First-principles data

We ran DFT (r2SCAN) on wz-GaN:Mg,Ti with 4.17% Mg and 4.17% Ti as percentages of all cation sites (zero external stress, single Ga$_{44}$Mg$_{2}$Ti$_{2}$N$_{48}$ SQS cell, lowest-lying free (unconstrained) switching path found, 48-f.u. cell) (remark: not checked against measurements) and found that its switching barrier is 106.8 meV per formula unit.

We ran rev-vdW-DF2 on bond scission in adsorbed NHNH to give 2 NH* on Ir(211) and found that its N-N distance in the transition state (breaking bond) is 2.13 Å, its magnitude of the transition state's imaginary frequency (rigid slab) is 308 cm-1, its net Bader charge on the adsorbate in the transition state is -0.79 e and its zero-point correction to the forward barrier is -0.10 eV.

When interstitial C ($\mathrm{C_{i}}$) diffusion in rhodium aluminide [Pm$\bar{3}$m, cubic] (highest-energy TS for 3D migration, C coordination: 4 Al + 2 Rh) is calculated with DFT (r2SCAN), the shortest C-Al distance is 1.94 Å, the shortest C-Rh distance is 1.94 Å, the distance of C from the nearest ideal Rh site is 1.58 Å and the length of C's hop is 1.49 Å.

We ran transition-state theory on HSE06-D3(BJ)//r2SCAN+rVV10 on the etch step (*Si)GeH3 + H2O(g) → *SiH + GeH3(OH)(g) (H2O breaking the last Ge-Si back bond) on H-Si(111) surface with each top Si atom singly terminated (simulation box with 1.15 nm² in-plane area) (remark: r2SCAN+rVV10 missed its lab check on barriers) and found that its log10 of the rate of crossing the barrier in s⁻¹ (from the gas at 1 Torr, per free site, 25 °C) is -27.0, its log10 of the rate of crossing the barrier in s⁻¹ (from the gas at 1 Torr, per free site, 250 °C) is -14.5, its log10 of the rate of crossing the barrier in s⁻¹ (from the gas at 1 Torr, per free site, 600 °C) is -7.8 and its log10 of the rate constant of crossing the barrier in s⁻¹ (from the adsorbed state, 25 °C) is -21.0.

When tricarbonyl(trimethylenemethane)ruthenium adsorbed on a full inhibitor layer of trimethoxy(propyl)silane (bound by Si(nPr)(OMe)3 → SiC5H13O2* + CH3O*; 1.3 per nm²) on bare C54-TiSi2(001) (1.57 nm² cell) is calculated with transition-state theory on rev-vdW-DF2//r2SCAN+rVV10 (remark: not checked against measurements; the slab has a lower form; with estimated vibrations), the log10 of the rate constant of molecular desorption in s⁻¹ (150 °C) is 12.6.

When the reaction La(OCH3)* + F* + Si(CH3)3(OCH3)(g) → La(OCH3)2* + SiF(CH3)3(g) at a top La atom (originally bonded to 9 F) on (0001) facet of LaF$_{3}$ (periodic surface cell, 1.33 nm² in area) is calculated with HSE06-D3(BJ)//r2SCAN+rVV10 (remark: not checked against measurements), the reaction energy of the ligand's uptake is -0.06 eV.

We ran transition-state theory on HSE06-D3(BJ)//r2SCAN+rVV10 on the etch step (*Ge)(*GeH)2GeF + HF(g) + H2O(g) → (*Ge)(*GeH)GeF2 + *GeH2 + H2O(g) (HF breaking the Ge-Ge chain bond, with H2O as the proton's relay) on H-Ge(110) surface with each top Ge atom singly terminated (simulation box with 1.36 nm² in-plane area) (remark: r2SCAN+rVV10 missed its lab check on barriers) and found that its log10 of the rate constant of crossing the barrier in s⁻¹ (from the adsorbed state, 25 °C) is -29.2, its log10 of the rate constant of crossing the barrier in s⁻¹ (from the adsorbed state, 250 °C) is -11.6 and its log10 of the rate constant of crossing the barrier in s⁻¹ (from the adsorbed state, 600 °C) is -2.3.

When the reaction Ti(C6H6)* → Ti(cyclo[CCHCHCHCHCH])* + H* on Si-terminated TiSi(210) (axes b < c < a) is calculated with rev-vdW-DF2 (remark: the barrier may be too low, as DFT didn't follow the whole path), the C-H distance in the transition state (breaking bond) is 1.71 Å, the magnitude of the transition state's imaginary frequency (rigid slab) is 581 cm-1, the net Bader charge on the adsorbate in the transition state is -0.06 e and the zero-point correction to the forward barrier is -0.16 eV.

When c-CH$_{2}$CH$_{2}$CH$_{2}$CH$_{2}$CHCH adsorbed on the Si-terminated h-MoSi$_{2}$(10$\bar{1}$1) surface is calculated with optB88-vdW//rev-vdW-DF2 (remark: the same calculation in rev-vdW-DF2 missed its lab check), the adsorption energy (negative if bound) is -1.39 eV and the formation energy (against CH4(g) and H2(g)) is 3.82 eV.

We ran one-shot HSE06 on r2SCAN+rVV10 orbitals and geometries on a free-standing (110) film of 10 cation layers cut from polar orthorhombic (Pca21) Hf0.5Zr0.5O2 (polar axis c, Hf and Zr in alternate planes, bare) (remark: not checked against measurements; the k-mesh can miss a band edge) and found that its electron affinity (from the bulk band edge, mean of both faces) is 1.08 eV.

When a C atom (bonded to F and 2 C, and to 2 Co of the surface) of intact adsorbed hexafluorobutadiene on bare Co(0001) (coverage 1.19 per nm²) is calculated with RPBE ΔSCF on r2SCAN+rVV10 geometries (remark: its lab check passed, but had no case like this), the core-level C 1s binding energy (from the Fermi level, calibrated to one measured line) is 286.40 eV.

When Fe at the Si position in quartz (silicon(IV) oxide) [P3$_{2}$21, trigonal] (charge -1, spin 5/2, about C2 symmetry, nucleus: Fe with 4 O at 1.83 to 1.84 Å, part of the defect and with the most spin) is calculated with DD-PBE0 on HSE06 geometries, the net spin on the atom (in its Voronoi cell) is 4.379 electrons.

We ran DFT (r2SCAN) on B19 WIr (remark: not checked against measurements) and found that its ballistic conductance per area (across the (001) plane) is 0.795 ×10¹⁵ S/m², its ballistic conductance per area (across the (100) plane) is 1.01 ×10¹⁵ S/m², its ballistic conductance per area (across the (010) plane) is 1.00 ×10¹⁵ S/m², its ballistic conductance per area (across the (110) plane) is 1.06 ×10¹⁵ S/m², its ballistic conductance per area (across the (101) plane) is 0.958 ×10¹⁵ S/m² and its ballistic conductance per area (across the (011) plane) is 0.992 ×10¹⁵ S/m².

We ran RPBE//rev-vdW-DF2 on chlorine transfer from adsorbed SiHCl to the Si-terminated HfSi(210) surface (b < c < a setting) to form adsorbed SiH and found that its activation barrier from the adsorbed reactant is 0.16 eV.

When the reaction Hf(NMe2)4 → C8H23HfN4* + H* (by C-H scission; Hf(NMe2)4 = tetrakis(dimethylamido)hafnium) at a full inhibitor layer of 2,2,6,6-tetramethyl-3,5-heptanedione (enol) (bound by Hthd → C11H19O2* + ½ H2; 1.3 per nm²), less one molecule per cell, on W (110), bare (1.48 nm² surface unit cell, gas-phase pressure of 10 Pa) is calculated with transition-state theory on r2SCAN+rVV10 (remark: not checked against measurements; with estimated vibrations), the Arrhenius activation energy of the reaction from the adsorbed state (250 °C) is 0.41 eV, the log10 of the prefactor of the reaction from the adsorbed state in s⁻¹ (250 °C) is 13.1, the log10 of the rate constant of the reaction from the adsorbed state in s⁻¹ (250 °C) is 9.2, the log10 of the reverse rate constant in s⁻¹ (250 °C) is 1.2 and the log10 of the reaction probability per collision (250 °C) is 0.0.

When the aqueous cleavage of the Si-H bond of Si(OSiH3)2(SiH3)-H (a cluster model of silicon's native oxide) by F⁻ (3 extra explicit H2O, [etchant] = 1 M, associative pathway) is calculated with ωB97M-V/SMD//B3LYP-D4 (remark: this method missed its lab check; no saddle was found, so a constrained structure stands in for it), the electronic energy of the first transition state relative to the separated reactants (Si-F forms) is -18.9 kJ/mol.